When Sr3CaO12 (C2) is calculated with HSE06, the computed min. direct gap is 4.533 eV and the mh* (harmonic average over directions) is 2.146 m_e.
We ran PBEsol on Cd2Be3Se5 (I-4m2) and found that its effective mass of electrons is 0.15 m_e.